Simulation summary

Ni7Al intermetallic [I4/mmm, tetragonal] | PET-OMat-S (machine-learned potential) | lowest zone-center optical phonon frequency (negative if imaginary) 151.2 1/cm
BaPt3Ag2 [P6/mmm], on the lattice of BaPt3Cu2 | DFT (LDA) | lowest zone-center optical phonon frequency (negative if imaginary) 44.18 1/cm
Be3ZnS3Te [R3m] | DFT-HSE06 | lowest zone-center optical phonon frequency (negative if imaginary) 112.7 1/cm
Al5PAsSb3 [R3m] | DFT-r2SCAN | lowest zone-center optical phonon frequency (negative if imaginary) 43.02 1/cm